[r²SCAN+rVV10] (101)-oriented alpha-cristobalite SiO2 with 4.9 Q3 Si-OH surface sites per nm², band of the O-H stretch of OH bonded to Si (one mode per cell) at the reacting site after the step O-HfCl3* + iPrOH → O-HfCl2(OiPr)* + HCl (earlier: HfCl4 binds at O-H and loses Cl as HCl), 1.6 nm² surface cell (remark: the product may have lower forms): d_avg of the bonds involved in the stretching mode = 0.962 Å, interatomic force constant along the bond axis, from the Cartesian Hessian = 49.7 eV/Å²